DFT results

1. amorphous HfO2 surface with an OH density of 6.7 nm⁻², tetrakis(dimethylamido)hafnium adsorbed on a full inhibitor layer of (3-aminopropyl)triethoxysilane (bound by APTES + H* → SiC7H18NO2* + C2H6O; 1.7 per nm²), less one molecule per cell,, supercell area 1.19 nm², p_gas = 10 Pa: transition-state theory on HSE06-D3(BJ)//r²SCAN+rVV10 (remark: not checked against measurements; one patch of a glass that a learned potential made; the reference layer relaxed to a lower form; with estimated vibrations) log10(θ) at adsorption-desorption equilibrium for the intact molecule, 250 °C, reactions ignored -3.9
2. bare (0001) face of ruthenium, bis(ethylcyclopentadienyl)ruthenium adsorbed on a full inhibitor layer of benzoic acid (bound by PhCOOH → C7H5O2* + ½ H2; 1.9 per nm²), supercell area 1.57 nm², p_gas = 10 Pa: transition-state theory on r²SCAN+rVV10 (remark: not checked against measurements; with estimated vibrations) log10(θ) at adsorption-desorption equilibrium for the intact molecule, 250 °C, reactions ignored -6.0
3. bare (110) face of tungsten, H2O adsorbed on a full inhibitor layer of ethanethiol (bound by EtSH → C2H5S* + ½ H2; 6.1 per nm²), supercell area 1.48 nm², p_gas = 10 Pa: transition-state theory on optB88-vdW//r²SCAN+rVV10 (remark: r2SCAN+rVV10 missed its lab check on layers' densities and losses) log10(θ) at adsorption-desorption equilibrium for the intact molecule, 250 °C, reactions ignored -7.7
4. amorphous SiO2 surface with an OH density of 4.1 nm⁻², Co(CO)3(NO) adsorbed on a full inhibitor layer of (dimethylamino)trimethylsilane (bound by SiMe3(NMe2) + H* → SiC3H9* + C2H7N; 2.8 per nm²), supercell area 1.45 nm², p_gas = 10 Pa: transition-state theory on optB88-vdW//r²SCAN+rVV10 (remark: not checked against measurements; one patch of a glass that a learned potential made; the slab has a lower form; with estimated vibrations) log10(θ) at adsorption-desorption equilibrium for the intact molecule, 250 °C, reactions ignored -7.5
5. bare Cu(111), hydridodimethylaluminium adsorbed on a full inhibitor layer of butanethiol (bound by BuSH → C4H9S* + ½ H2; 6.1 per nm²), 1.48 nm² cell, gas at 10 Pa: transition-state theory on r²SCAN+rVV10 (remark: not checked against measurements; with estimated vibrations) log10(θ) at adsorption-desorption equilibrium for the intact molecule, 250 °C, reactions ignored -9.4
6. bare TiN(100), bis(ethylcyclopentadienyl)ruthenium adsorbed on a full inhibitor layer of methanesulfonic acid (bound by MeSO3H → CH3SO3* + ½ H2; 5.6 per nm²), 1.78 nm² cell, gas at 10 Pa: transition-state theory on rev-vdW-DF2//r²SCAN+rVV10 (remark: not checked against measurements; with estimated vibrations) log10(θ) at adsorption-desorption equilibrium for the intact molecule, 250 °C, reactions ignored -9.5